Calculated properties

compound & case & theory & remark & result \\
\hline
isolated neutral K–Mo diatomic system & unrestricted formalism, lowest electronic state obtained & scalar-relativistic Hartree-Fock & unlike r2SCAN's & excess of α over β electrons at an interatomic distance of 1.4 Å 5; excess of α over β electrons at an interatomic distance of 1.5 Å 5; excess of α over β electrons at an interatomic distance of 1.6 Å 5 \\
isolated neutral O–Ru diatomic system & unrestricted formalism, lowest electronic state obtained & scalar-relativistic LDA & unlike r2SCAN's & excess of α over β electrons at an interatomic distance of 0.6 Å 0.00; excess of α over β electrons at an interatomic distance of 1.3 Å 0.00; excess of α over β electrons at an interatomic distance of 1.5 Å 2 \\